First-principles data

Task: estimate the r2SCAN meta-GGA result for the (10-10) surface plane of uranium ruthenium boride URu3B2 (space group P6/mmm, hexagonal).
Answer: surface formation energy 2.42 J m-2

Task: estimate the r2SCAN meta-GGA result for the (1 0 1) surface plane of yttrium tungsten carbide YWC2 (space group Pnma, orthorhombic).
Answer: surface formation energy 1.90 J m-2

Task: estimate the r2SCAN meta-GGA result for Heusler YAu2In(1 1 0).
Answer: surface formation energy 1.03 J m-2

Q: What does r2SCAN meta-GGA give for the (1 0 0) surface plane of Nb-Tc compound NbTc (space group Pm-3m, cubic)?
A: The surface formation energy is 3.09 J m-2.

Task: estimate the r2SCAN meta-GGA result for the (1 0 0) surface plane of V-W compound VW3 (space group Fm-3m, cubic).
Answer: surface formation energy 4.35 J m-2

Task: estimate the r2SCAN meta-GGA result for B2 ScIr(1 1 0) (space group Pm-3m, cubic).
Answer: surface formation energy 2.09 J m-2

Task: estimate the r2SCAN meta-GGA result for the (1 1 0) surface plane of Y-Cu compound YCu (space group Pm-3m, cubic).
Answer: surface formation energy 1.16 J m-2

Task: estimate the r2SCAN meta-GGA result for the (151) surface of ScMgTl (space group Cmmm).
Answer: surface formation energy 0.96 J m-2

Task: estimate the r2SCAN meta-GGA result for the (0 0 1) surface plane of strontium titanium oxide Sr2TiO4 (space group P21/c, monoclinic).
Answer: surface formation energy 0.84 J m-2

Q: What does r2SCAN meta-GGA give for the (10-10) surface plane of molybdenum osmium boride MoOs2B (space group P-6m2, hexagonal)?
A: The surface formation energy is 3.10 J m-2.

Q: What does r2SCAN meta-GGA give for YIr2B2C(1 1 2) (space group I4/mmm, tetragonal)?
A: The surface formation energy is 1.70 J m-2.

Task: estimate the r2SCAN meta-GGA result for orthorhombic BaCl2(0 1 1).
Answer: surface formation energy 0.29 J m-2

Task: estimate the r2SCAN meta-GGA result for the (0 0 1) surface plane of tungsten cobalt boride W4CoB (space group I422, tetragonal).
Answer: surface formation energy 3.23 J m-2

Task: estimate the r2SCAN meta-GGA result for the (100) surface of La3InB (space group Pm-3m).
Answer: surface formation energy 0.72 J m-2

Task: estimate the r2SCAN meta-GGA result for the (101) surface of NbZn (space group P4/mmm).
Answer: surface formation energy 2.12 J m-2

Q: What does r2SCAN meta-GGA give for the (1 0 0) surface plane of Ta-Nb-Au compound Ta2NbAu (space group P42/mmc, tetragonal)?
A: The surface formation energy is 2.48 J m-2.